Computed values

We ran OFR2 on antiperovskite Co3MgC (Pm-3m) and found that its largest atomic spin magnetic moment is 0.427 μ_B.
When CdSnBi2 (I-42d) is calculated with DFT-LDA, the density of states within about 0.4 eV of the Fermi energy is 0.125 states/eV per atom, the VRH shear modulus G is 15.00 GPa, the isotropic Young's modulus in the Voigt–Reuss–Hill (VRH) scheme is 40.05 GPa, the C<sub>11</sub> is 53.28 GPa, the C<sub>12</sub> is 34.53 GPa and the C<sub>13</sub> is 33.72 GPa.